orthorhombic HfO2(100) slab supported on non-crystalline SiO2, Hf atom (bonded to 1 H at 1.95 Å and 7 O at 2.02 to 2.35 Å; bonded to the added H; 1.0 Å into the orthorhombic HfO2 from the interface) at interstitial H (charge -1; 1.1 Å into the orthorhombic HfO2 from the interface) in a stack by HSE06 ΔSCF (remark: atoms' shifts narrowly missed their lab check; one small model of the interface; the frozen core made Hf's shifts 21% too large in test molecules) => ΔBE (Hf 4f, same atom, with defect minus without) -0.71 eV
orthorhombic Hf0.5Zr0.5O2(100) slab supported on non-crystalline SiO2, Hf atom (bonded to 7 O at 2.05 to 2.60 Å and 1 Cl at 2.52 Å; bonded to the added Cl; 0.8 Å into the orthorhombic Hf0.5Zr0.5O2 from the interface) at an O vacancy with added Cl (charge -1; 0.6 Å into the orthorhombic Hf0.5Zr0.5O2 from the interface) in a stack by PBEsol ΔSCF on HSE06 geometries (remark: atoms' shifts narrowly missed their lab check; one small model of the interface; the alloy is an ordered stand-in; the frozen core made Hf's shifts 21% too large in test molecules) => Hf 4f core-level binding-energy shift relative to the mean line inside the defect-free orthorhombic Hf0.5Zr0.5O2 -0.09 eV, initial-state contribution to the Hf 4f core-level shift, referenced to the mean line in defect-free orthorhombic Hf0.5Zr0.5O2 0.39 eV, Hf 4f ΔBE, final-state part (ref. mean line inside defect-free o-Hf0.5Zr0.5O2) -0.48 eV
monoclinic HfO2(010) film with Mo(110) top and bottom electrodes and 5.6 × 10¹⁴ cm⁻² of extra oxygen, Hf atom (bonded to 7 O at 1.98 to 2.31 Å; bonded to the added O; 2.7 Å into the monoclinic HfO2(010) from the electrode's outer plane) at interstitial O (1.5 Å outside the electrode's outer plane) in a stack by r²SCAN ΔSCF (remark: atoms' shifts narrowly missed their lab check; one small model of the interface; without the defect, a final state screened by an electron from the metal, up to 1 eV under the poorly screened one; the frozen core made Hf's shifts 21% too large in test molecules) => ΔBE (Hf 4f, same atom, with defect minus without) 0.01 eV
amorphous HfO2 on an amorphous In3GaZn2O8 substrate, Hf atom (bonded to 6 O at 1.95 to 2.42 Å; 2.2 Å from the defect's centre; 5.0 Å into the amorphous HfO2 from the other interface) at an O vacancy (charge +2; 5.5 Å into the amorphous HfO2 from the interface) in a stack by PBEsol ΔSCF on HSE06 geometries (remark: atoms' shifts narrowly missed their lab check; one small model of the interface; includes a wider rearrangement of the stack; atoms move off their sites; the frozen core made Hf's shifts 21% too large in test molecules) => ΔBE (Hf 4f, same atom, with defect minus without) 0.57 eV, contribution of initial-state effects to the hafnium 4f XPS shift compared with the same atom without the defect 0.56 eV, Hf 4f ΔBE, final-state part (with defect minus without, same atom) 0.01 eV
HfZrO4 (HZO) (space group Pc), Sc–vacancy defect pair (Sc(Hf)–Va(O)), polar orthorhombic phase, Hf and Zr in alternate (001) planes, charge -1, on the O site with 2 Hf at 2.13 to 2.25 Å and 2 Zr at 2.13 to 2.26 Å, atom: Hf with 6 O at 2.05 to 2.19 Å, 2.1 Å from the defect by r²SCAN ΔSCF (remark: such values missed their lab check, which had only other elements; the frozen core may make Hf's shifts 10 to 20% too large) => Hf 4f core-level shift relative to the perfect crystal -1.00 eV, initial-state contribution to the Hf 4f core-level shift relative to the perfect crystal -0.53 eV, ΔEB(Hf 4f) due to final-state effects (vs. the pristine host) -0.47 eV
monoclinic HfO2 (space group P21/c), F on O's site next to La on Hf's site, charge 0, on the O site with 3 Hf at 2.04 to 2.14 Å, atom: Hf with 6 O at 2.05 to 2.16 Å and 1 F at 2.17 Å, 2.2 Å from the defect by HSE06 ΔSCF on r²SCAN geometries (remark: such values missed their lab check, which had only other elements; the frozen core may make Hf's shifts 10 to 20% too large) => Hf 4f core-level shift relative to the perfect crystal 0.34 eV